Computed values

compound, case, theory, isotropic hyperfine parameter a for ¹¹B [MHz], ¹¹B anisotropic hyperfine constant b (A∥ = a + 2b) [MHz], C_Q(¹¹B) [MHz], net spin within the atom's Voronoi cell [electrons]
hexagonal boron nitride, "Si substituting for B, at the measured lattice, charge 0, spin 1/2, about C3v symmetry, nucleus: B with 3 N at 1.45 Å, 3.28 Å from the atom with the most spin, mean of 3 alike", DD-PBE0 on HSE06 geometries, -1.27, 1.00, 3.75, 0.013